Calculated properties

- gas-phase formation of Mo(NH₂NH)I₃ and HI from MoI₄ and N₂H₄ by protonolysis: PBE0-D3(BJ)//ωB97X-D3(BJ) (remark: the same calculation in ωB97M-V missed its lab check on transition metals' reaction enthalpies) reaction enthalpy at 298 K 3.9 kJ/mol